Calculated properties

Within r²SCAN, the (001) surface of Al2Ge2O7 (space group C2/c) (ending in Al over 2 O) is found to have an out-of-plane displacement of outer aluminum atoms (positive away from the slab centre) of -0.72 Å.
MgPtAu₂O₄(111̄) surface (space group P2/m) (terminated by 2 O over MgPtAu₂) was studied in r²SCAN, where its out-of-plane displacement of outer oxygen atoms (positive away from the slab centre) equals -0.05 Å.